First-principles data

[rVV10] Hf1 S2 Sn1 Te2 [P3m1, No. 156]: elastic constant C33 = 35.48 GPa, elastic constant C44 = 3.33 GPa, Poisson's ratio (Hill average) = 0.351
[GGA-PBEsol] Cd2HgZnTe4 [P3m1]: elastic constant C33 = 78.63 GPa, elastic constant C44 = 12.65 GPa, Poisson's ratio (Hill average) = 0.342, longitudinal speed of sound in a polycrystal = 3.143 km/s, transverse speed of sound in a polycrystal = 1.541 km/s, elastic Debye temperature = 161.2 K